According to r2SCAN meta-GGA, an H atom (of a hydroxyl; nearest O at 0.966 and 2.39 Å; its O has Zn at 1.96 Å (which has 4 O), In at 2.13 Å (5 O)) at interstitial H (charge +1; as a hydroxyl; nearest metals Zn at 2.5 Å, In at 2.7 Å, Ga at 3.2 Å, Ga at 3.4 Å and Zn at 3.5 Å) in a-InGaZnO4 (low density, 5.24 g/cc) (remark: such values missed their lab check, which had only other elements; a learned potential made the glass) has a nuclear quadrupole coupling constant C_Q of ²H of 0.301 MHz and a quadrupole asymmetry parameter η of 0.03.